Simulation summary

Experimentally, CaMn0.5Ta0.5O3 (alloy, orthorhombic perovskite, Pnma) has a density of 5.811 g/cm³ (X-ray density). Within r2SCAN+U, Ca2MnTaO6 in P21/m is found to have a D_calc of 5.80 g/cm^3 and a ΔE vs. competing phases of 13 meV atom⁻¹. Within evGW0, Ca2SnSe4 in Cmmm, No. 65 is found to have a calculated band gap of 1.82 eV. Within DFT (r2SCAN), Mn2ZnN in Cmcm, No. 63 is found to have a G-modulus of 87 GPa and a Young's modulus E of 203 GPa. Nb3Ni3C in Fd-3m was studied in PBEsol+DMFT at 600 K with a fixed double counting, paramagnetic, where its band gap of the paramagnetic state from DMFT equals 0.0 eV, its m*/m_band (DMFT) equals 1.26, its coefficient of the T-linear electronic heat capacity per formula unit in DMFT equals 27.3 mJ/(mol K²), its largest unscreened (instantaneous) local moment along one axis within DMFT equals 1.71 μB and its DMFT long-time local moment along one axis in the paramagnetic state, maximum over sites equals 0.13 μB. Gd3Te4 in I4/mmm was studied in hybrid DFT (HSE06), where its calculated band gap equals 0.00 eV. Bi3In2Se7I in Pnma, No. 62 (light: 638, lifetime: 1, gap: HSE06, bands: semilocal, shift: 0.39) was studied in AMSET (on r2SCAN's bands) (remark: with an input set by hand), where its electron mobility μn in the solar cell equals 20.1 cm²/(V s) and its μh in the photovoltaic cell equals 2.6 cm²/(V s). the (010) MnGaB surface in Cmmm, No. 65 was studied in DFT (r2SCAN), where its workfunction equals 4.48 eV. Ti5Te4 in I4/m was studied in DFT (r2SCAN), where its calculated band gap equals 0.00 eV. Fe15O16 in P1, No. 1 was studied in r2SCAN+U, where its G-modulus equals 54 GPa and its Young's modulus E equals 144 GPa. Within DFT (r2SCAN), LiCdCl3 in C2/m, No. 12 is found to have a G-modulus of 13 GPa and a Young's modulus E of 33 GPa. Within PBEsol, with HSE06's band energies, CdSnP2 chalcopyrite (carriers: electrons) is found to have a best-axis electron mobility from a full-matrix-element calculation of 6500 cm²/(V s), an electron mobility perpendicular to the c axis in a tetragonal, trigonal or hexagonal crystal of 5600 cm²/(V s), an electron mobility along [001] (tetragonal) or [0001] (trigonal or hexagonal) of 6500 cm²/(V s), an n-type weighted mobility μn(md*/m0)^(3/2) of 150 cm²/(V s), an electron momentum relaxation time of 310 fs and a magnitude of the thermoelectric power α for electron doping of 10¹⁸ cm⁻³ within that model of 150 μV/K. CsInH4 in I41/amd, No. 141 was studied in the RPA on a reaction (on r2SCAN's orbitals), where its RPA mean reaction energy for full H2 release equals 0.14 eV per molecule. Sb2AsSe2 in C2/m, No. 12 was studied in DFT (r2SCAN), where its G-modulus equals 16 GPa and its Young's modulus E equals 39 GPa. Within DFT (r2SCAN), the (110) Mn2Fe surface in I4/mmm, No. 139 is found to have a workfunction of 4.36 eV. Within DFT (r2SCAN), the (01-11) surface of Pt2In3 in P-3m1 is found to have a surface energy γ of 0.87 J/m^2. The (201) surface of orthorhombic Fe3B in Pnma was studied in DFT (r2SCAN), where its workfunction equals 4.56 eV.